the bcc Mo Σ13 (431)[-111] symmetric tilt grain boundary containing F (one solute atom per 1.01 nm²) was studied in PBEsol (remark: the same calculation in r2SCAN missed its lab check), where its segregation energy at the most stable site, relative to a substitutional site in bulk Mo (negative = favorable segregation) equals -2.28 eV.